Crystal & Space group & System & Theory & Remark & Result \\
\hline
Fe2Al3Si & Fd-3m & Pt substituting for Fe, 1 in 8 & r²SCAN & doubtful: the cells may be in different spin or electronic states, so their differences needn't come from the stated change & substitutional energy -1.4 eV \\
SnSi3 & Pmmn & (100) surface, 12.1 Å film, hydrogen-capped & DFT-LDA & - & ionization potential 4.8 eV \\
RuPd$_3$La$_2$Ge$_4$ & No. 115 & neutral La monovacancy (V$_\text{La}$), 30 atoms per supercell, pure elements as reference & HSE & doubtful: it includes the strain energy of another functional's geometry & defect formation enthalpy ΔH$_f$ 4.7 eV \\
Rb2Te5 & C2/m & - & HSE & - & mean atomic volume 41 Å3/atom \\
Al$_7$CuNiPt$_3$ & No. 38 & - & r²SCAN+rVV10 & - & DOS within ~0.4 eV of E$_F$ 0.349 states/eV per atom \\
Ca2PtPd3Si4 & C222 & Ge substituting for Si (site 3 of 3), 1 in 12 & GGA-PBEsol & - & DOS within ~0.4 eV of E$_F$ 0.437 states/eV per atom \\
Rh$_3$Ti & No. 194 & Au-on-Rh substitution (Au$_\text{Rh}$), site fraction 1/18 & HSE & doubtful: it includes the strain energy of another functional's geometry & substitutional energy 0.7 eV \\
In3Ga2AsSb4 & Imm2 & - & MACE-MPA-0+D3(BJ) (machine-learned potential) & - & mean atomic volume 31 Å3/atom \\
Al$_4$Zn$_3$MgBa$_2$ & No. 115 & neutral Ba monovacancy (V$_\text{Ba}$), 30 atoms per supercell & HSE & - & DOS within ~0.4 eV of E$_F$ 0.451 states/eV per atom \\
MnRuCoSi & F-43m & (110) surface, 8.1 Å film & TM & doubtful: it includes the strain energy of another functional's geometry & surface energy per unit area 2.7 J/m2 \\
Bi$_2$AlIn & No. 122 & - & PET-OMAD-S (machine-learned potential) & - & lowest optical phonon frequency at Γ (imaginary shown as negative) 29.11 cm⁻¹ \\
(100) BeCN$_2$ surface & No. 119 & slab thickness = 5.9 Å & HSE & - & electron affinity (EA) 1.3 eV \\
Cu$_2$Au$_2$NiCo$_3$N$_2$ & No. 69 & - & TASK & - & magnetic moment 0.5 Bohr magnetons per atom \\
SrHN & I4mm & (110) surface, 13.2 Å film & r²SCAN & - & ionization potential 2.3 eV \\
PbSnS2 & C2/m & (010) surface, 6.2 Å film & GGA-PBEsol & - & electron affinity (EA) 3.9 eV \\
WTa$_5$ & No. 123 & - & GGA-PBEsol & - & mean atomic volume 17 Å3/atom \\
Ag$_3$Pt & No. 221 & Fe-on-Pt substitution (Fe$_\text{Pt}$), site fraction 1/8 & HSEsol & - & total magnetic moment per cell 3.373 μB; largest atomic spin magnetic moment 3.607 μB \\
V$_3$P & No. 223 & - & r²SCAN & doubtful: the average over energy may be far from the value at the Fermi level itself, and can even change the other way & DOS within ~0.4 eV of E$_F$ 0.734 states/eV per atom \\
Nb$_5$Ba$_2$O$_9$ & No. 123 & F-on-O substitution (F$_\text{O}$) (site 4 of 4), site fraction 1/18 & BEEF-vdW & - & DOS within ~0.4 eV of E$_F$ 0.260 states/eV per atom \\
ZnHgSe$_2$ & No. 122 & - & PET-OMat-S (machine-learned potential) & - & polycrystalline shear modulus in the Voigt-Reuss-Hill approximation 19.97 GPa; Young's modulus (Voigt–Reuss–Hill average) 52.64 GPa; c$_{11}$ 64.36 GPa; c$_{12}$ 40.80 GPa; c$_{13}$ 40.08 GPa; c$_{33}$ 62.79 GPa \\
(010) AlGa$_3$InP$_5$ surface & No. 8 & slab thickness = 5.9 Å & HSE12 & - & ionization potential 6.1 eV \\
CoRu$_3$WSi$_5$ & No. 99 & Mn-on-Ru substitution (Mn$_\text{Ru}$) (next to 1 Co, 4 Ru, 8 Si and 1 W), site fraction 1/12 & r²SCAN & - & DOS within ~0.4 eV of E$_F$ 0.445 states/eV per atom \\
Pt$_2$Co$_5$ & No. 12 & - & N12 & doubtful: it includes the strain energy of another functional's geometry & formation energy -0.1 eV per atom \\
(100) NiPt$_2$W surface & No. 139 & slab thickness = 3.8 Å & DFT-LDA & - & DOS within ~0.2 eV of E$_F$ 1.305 states/eV per atom \\